Simulation summary

Compound & Symmetry & Functional & Result \\
\hline
monoclinic TlCeSn2Br8 & P2/m & r2SCAN+U & E_VBM − E_VBM(opposite spin) 0.14 eV; opposite-spin conduction band edge above the CBM 0.48 eV \\
cubic Be3N2 & - & r2SCAN & effective mass of electrons 0.38 m₀ \\
tetragonal Sr2Ir3ZnSn4 & P-4m2 & r2SCAN & interband imaginary permittivity ε″ at 3 eV 6.8; interband imaginary permittivity ε″ at 5 eV 7.1 \\
tetragonal Sr2Zn3Ga4Al & P-4m2 & r2SCAN & real part of the dielectric function at 633 nm 1.9; ε″(633 nm) 22 \\
tetragonal Ba2Pt4AuAs3 & P-4m2 & r2SCAN & L* value 76; redness (a*) -4; CIELAB b* 9; metric chroma C*ab 10 \\
hexagonal CsErS2 & P6_3/mmc & r2SCAN+rVV10 & average partial charge on cesium by Bader partitioning 0.78 e; average partial charge on erbium by Bader partitioning 1.98 e; average partial charge on sulfur by Bader partitioning -1.38 e \\
monoclinic Ba5(AsO4)2(SO4)S & Pm & r2SCAN & enthalpy of formation -2.5 eV/atom \\
monoclinic AuVTe4 & P2/m & r2SCAN+rVV10 & principal component of the electric field gradient at the vanadium site -6.37 ×10²¹ V/m²; asymmetry parameter of the electric field gradient at V 0.32; V quadrupolar coupling magnitude 8.00 MHz; highest V NQR frequency 1.70 MHz \\